According to HSE06, KBePO4 (Pna21) has a theoretical band gap of 7.21 eV.
At the optB86b-vdW level, AuGaI4 (P2/c) shows a theoretical band gap of 1.57 eV.
At the HSE06 level, MgAl<sub>10</sub>O<sub>16</sub> (R3m) shows a theoretical band gap of 6.62 eV.
At the r2SCAN level, rock-salt lead polonide (remark: without spin-orbit coupling) shows a theoretical band gap of 0.64 eV.